Calculations on InAlSb2 in I-42d with DD-RSH-CAM with spin-orbit coupling yield a theoretical excess of the smallest direct bandgap over the fundamental bandgap at the DD-RSH-CAM level of 0.00 eV.